Calculated properties

formula, space group, functional, remark, maximum zone-center phonon frequency (no LO-TO splitting) [cm⁻¹]
MgTa2O6, Cmmm, SevenNet-0 (machine-learned potential), without LO-TO splitting, 842
HgZnSeTe, P3m1, DFT (PBEsol), without LO-TO splitting, 204